DFT results

We ran HSE06 hybrid DFT on β-aluminum titanate (Cmcm, #63) and found that its 600 K lattice thermal conductivity (LTC) along a from the Peierls–Boltzmann equation using HSE06 is 5.06 W/m-K, its b-axis lattice thermal conductivity at 600 K (HSE06, phonon BTE) is 6.25 W/m-K, its BTE-predicted c-direction phonon thermal conductivity κ_ph at 600 K in HSE06 is 6.07 W/m-K, its phonon mean-free-path at a normalised accumulated thermal conductivity of 0.5 at 600 K (Peierls–Boltzmann equation, HSE06) is 28.7 nm, its mean phonon thermal conductivity κ_ph at 600 K for isotopically pure material (Boltzmann transport, HSE06) is 5.80 W/m-K and its fraction of the scattering of heat-carrying phonons arising from four-phonon (4ph) processes in an HSE06 Boltzmann transport calculation at 600 K is 16.7 %.